With vdW-DF2, we obtain for inverse spinel magnesium indium sulfide [Imma, orthorhombic] (remark: in the model cell's axes, which needn't be the real crystal's) an elastic constant C11 of 101 GPa, an elastic constant C12 of 24.2 GPa, an elastic constant C13 of 48.2 GPa, an elastic constant C33 of 73.8 GPa, an elastic constant C44 of 35.4 GPa and an elastic constant C66 of 12.6 GPa.